Calculated properties

Crystal, Symmetry, Case, Theory, Remark, Result
Ta2TiTe4(110), C2/m, 3.5 Å thick film, PBEsol+SOC, -, surface energy γ 0.88 J/m^2
Nb3TaTi, C2/m, -, r2SCAN+SOC, -, density of electronic states g(E) within roughly 0.2 eV on either side of the Fermi level 1.425 states/eV per atom
AlInBP3(010), Imm2, 3.7 Å thick film, DFT (r2SCAN), -, electron affinity χ 3.85 eV
Ni2Co2TiZr3Ge4, Pm, -, PET-OMat-S (machine-learned potential), -, "GH 75.36 GPa; Young's modulus (Voigt–Reuss–Hill average) 193.8 GPa; frequency of the highest optical mode at Γ in the computed cell 287.3 cm⁻¹; energy of mixing ΔE_mix (reference states: Zr2CoNiGe2 and Ti2CoNiGe2, both in space group Pmc21) 6.006 meV per atom; polycrystalline Poisson's ratio ν (Hill average) 0.285; longitudinal wave velocity of the polycrystalline aggregate 5.720 km/s"
Ta2NbRu3GeSi2, Amm2, -, PET-MAD-S 1.6 (machine-learned potential), -, frequency of the highest optical mode at Γ in the computed cell 402.1 cm⁻¹
Au5Cu2, C2/c, "(110) surface, 8.9 Å film", hybrid DFT (HSE06), -, calculated energy gap 0.00 eV
MnSc11Mg6Si12, Amm2, -, DFT (PBEsol), -, density of electronic states g(E) within roughly 0.4 eV on either side of the Fermi level 0.454 states/eV per atom; spin polarization near EF 4.07 %; maximum site-projected spin moment 3.216 μ_B
GaRhZr, P-62m, -, r2SCAN+SOC, doubtful: it includes the strain energy of another functional's geometry, formation enthalpy -0.90 eV/atom
Ti2NSb, P6_3/mmc, -, DFT (PBEsol), -, cell volume per atom 14.2 Å³ per atom
Al2CaS2Se2, Cccm, "neutral V(Ca), simulation box of 56 atoms", r2SCAN+rVV10, doubtful, total spin magnetic moment of the cell 0.498 μ_B; maximum site-projected spin moment 0.039 μ_B
Al3Fe4Ta, P4/mmm, -, BEEF-vdW, -, density of electronic states g(E) within roughly 0.4 eV on either side of the Fermi level 0.757 states/eV per atom; spin polarization near EF -45.90 %; maximum site-projected spin moment 0.984 μ_B
PtZr2Ge(010), P2_1/m, 5.9 Å thick film, DFT (r2SCAN), -, work function φ 3.63 eV